First-principles data

At the rev-vdW-DF2//r2SCAN+rVV10 level, the reaction SiCl2(g) + H* → SiHCl2* (insertion in a surface bond) at a surface Si atom on hydrogen-covered silicon (001)-2×1 surface with its in-plane lattice parameter changed by +3.0% (cell cross-section 2.51 nm² parallel to the surface) (remark: not checked against measurements) shows an E$_{a}$ from the adsorbed state of 0.70 eV, an apparent barrier referenced to separated reactants of 0.07 eV, a reverse barrier height E$_{b}$,rev of 1.83 eV and a maximum uphill energy along the reaction pathway, from any state to any later one of 0.70 eV.

According to HSE06-D3(BJ)//r2SCAN+rVV10, the reaction Hf(NMe2)4 → Hf(NMe2)3* + NMe2* (dissociative adsorption) on bare a-HfO$_{2}$ (calculated in a cell of 1.19 square nanometers) (remark: r2SCAN+rVV10 missed its lab check on barriers; a higher saddle may lie on the way; one patch of a glass that a learned potential made; the saddle covers only a later part of the step; the saddle may be that of another motion) has an activation barrier (from the start of the path) of 0.92 eV, an E(TS) − E(separated reactants) of -3.16 eV and an energy barrier in the reverse direction of 0.17 eV.

According to r2SCAN+rVV10, the etch step (*NH)2(*O)SiF + H(g) → (*NH)(*O)SiHF + *NH• (H• breaking the Si-N back bond, from the Si side; NH in place of two of the site's O neighbours) on α-cristobalite SiO2(101) with 4.9 single silanols per nm² (1.63 nm² cell) (remark: this method missed its lab check on barriers; semilocal DFT tends to lower or remove radicals' barriers) has an E$_{a}$ from the adsorbed state of 1.21 eV, an energy of the TS referenced to the separated reactants of 1.12 eV and an effective activation energy E$_{a}$,eff (largest uphill climb from any state to a later one) of 1.21 eV.

At the RPBE//r2SCAN+rVV10 level, the reaction SiH4(g) → SiH3* + H* (dissociative adsorption) at the two atoms of one dimer (bare Ge and bare Ge) on clean strained-Ge (001) surface (2×1, +1.5% in-plane strain) (cell cross-section 2.64 nm² parallel to the surface) (remark: r2SCAN+rVV10 missed its lab check on barriers) shows an E$_{a}$ from the adsorbed state of 0.51 eV, an apparent barrier referenced to separated reactants of 0.70 eV, a reverse barrier height E$_{b}$,rev of 1.55 eV and a maximum uphill energy along the reaction pathway, from any state to any later one of 0.70 eV.

According to r2SCAN+rVV10, the reaction Ru(dmbd)(CO)3 → Ru(dmbd)(CO)2* + CO (neutral ligand's displacement; dmbd = 2,3-dimethylbutadiene) on β-Si$_{3}$N$_{4}$(0001) bearing 6.0 NH$_{2}$ groups and 6.0 NH groups per nm² (cell cross-section 1.50 nm² parallel to the surface) (remark: not checked against measurements) has an E$_{a}$ from the adsorbed state of 1.59 eV, an apparent barrier referenced to separated reactants of 1.00 eV, a reverse activation energy from an intermediate of 0.94 eV and an effective energy barrier including the desorption step (largest climb from any state to any later state) of 1.59 eV.

At the r2SCAN+rVV10 level, the reaction OH* + benzotriazole → C6H4N3* + H2O on amorphous Al$_{2}$O$_{3}$ film surface with an areal OH density of 7.2/nm² (cell footprint 1.11 nm²) (remark: this method missed its lab check on barriers; a higher saddle may lie on the way; includes a surface proton's move; one patch of a glass that a learned potential made; other bonds change too; the slab has a lower form) shows an activation barrier relative to the adsorbed state of 0.54 eV.

At the rev-vdW-DF2//r2SCAN+rVV10 level, the reaction SnH2* → Sn* + H2(g) (elimination from an adsorbed fragment; the group's H leaves with one of its own H atoms) bridging neighbouring atoms of two dimers in one row (Ge and Ge) on Si(001)-(2×1) with first-layer atoms of Ge and all other surface sites capped by H (cell cross-section 2.36 nm² parallel to the surface) (remark: not checked against measurements) shows an E$_{a}$ of 1.38 eV and a reverse activation energy from the adsorbed products of 1.19 eV.

According to optB88-vdW//r2SCAN+rVV10, the reaction SiMe2(nOct)(NMe2) → SiMe2(nOct)* + NMe2* (SiMe2(nOct)(NMe2) = (dimethylamino)dimethyl(octyl)silane) on clean molybdenum (110) surface (cell footprint 1.54 nm²) (remark: r2SCAN+rVV10 missed its lab check on barriers; crowded by its periodic images) has an activation barrier relative to the adsorbed state of 0.81 eV and a transition-state energy referenced to the reactants at infinite separation of -1.19 eV.

According to rev-vdW-DF2//r2SCAN+rVV10, the reaction Si2H6(g) → SiH3* + SiH3* (dissociative adsorption) at the two atoms of one dimer (bare Si and bare Si) on otherwise H-covered Si(001)-2×1, with one Sn atom in the nearest like top site that isn't bonded to the site (2.36 nm² cell) (remark: r2SCAN+rVV10 missed its lab check on barriers) has an E$_{a}$ from the adsorbed state of 0.53 eV, an apparent barrier referenced to separated reactants of 0.10 eV, a reverse barrier height E$_{b}$,rev of 2.59 eV and a maximum uphill energy along the reaction pathway, from any state to any later one of 0.53 eV.

At the RPBE//r2SCAN+rVV10 level, the reaction H(g) + H* → H2(g) (abstraction by a radical) at a surface C atom at a step's edge on H-covered 4H-SiC(0001) with bilayer steps (2.62 nm² cell) (remark: r2SCAN+rVV10 missed its lab check on barriers) shows an E$_{a}$ from the adsorbed state of 0.17 eV, an apparent barrier referenced to separated reactants of 0.26 eV, a reverse activation energy from the adsorbed products of 0.54 eV and an effective energy barrier including the desorption step (largest climb from any state to any later state) of 0.26 eV.

At the optB88-vdW//r2SCAN+rVV10 level, the reaction Ru(EtCp)(NC4H4) → C11H12NRu* + H* (by C-H scission; Ru(EtCp)(NC4H4) = (ethylcyclopentadienyl)(pyrrolyl)ruthenium) on Cu2O(100) with 5.6 bridging OH per nm² (a model of copper's native oxide) (1.43 nm² cell) (remark: r2SCAN+rVV10 missed its lab check on barriers) shows an activation barrier relative to the adsorbed state of 1.60 eV and a transition-state energy referenced to the reactants at infinite separation of 0.39 eV.

According to r2SCAN+rVV10, the etch step CH3Cl(g) → CH3 (on 1 O) + Cl (on 1 Ti) (CH3Cl breaking its C-Cl bond) on bare anatase TiO2(001) (1.28 nm² cell) (remark: not checked against measurements) has an E$_{a}$ from the adsorbed state of 0.84 eV, an energy of the TS referenced to the separated reactants of 0.21 eV and a transition-state energy relative to the final state, E$_{TS}$ − E$_{FS}$ of 1.70 eV.

At the rev-vdW-DF2 on r2SCAN+rVV10 geometries level, the reaction Mg-O + H2O → Mg-OH + H-O of one molecule with one Mg-O bond in glassy MgAl$_{2}$O$_{4}$ (at one 2.14 Å bond picked for a low product, with the attacked Mg bonded to 5 O, and the leaving O to 2 Al and 2 Mg at angles of 106°, 116° and 130° to the bond) (remark: barely checked against measurements; a learned potential made the glass; other bonds change too; probably about 0.2 eV too low, to judge by coupled cluster on molecules; the search is unsure in glasses with a metal) shows an E$_{a}$ (from the molecule's lowest state next to the bond) of 0.35 eV.

According to r2SCAN on r2SCAN+rVV10 geometries, the reaction Si-O + H2O → Si-OH + H-O of one molecule with one Si-O bond in glassy Y$_{2}$Si$_{2}$O$_{7}$ (attack at Si 4-fold coordinated by O, leaving O linked to 2 Si and 1 Y at 128° and 139° to the reacting bond, one 1.7 Å bond chosen for low product energy) (remark: barely checked against measurements; a learned potential made the glass; other bonds change too; probably about 0.2 eV too low, to judge by coupled cluster on molecules; the search is unsure in glasses with a metal; the highest of 3 saddles; the H passes by way of another atom; includes the molecule's move from another atom, where it may react more easily) has an E$_{a}$ (from the molecule's lowest state next to the bond) of 1.52 eV.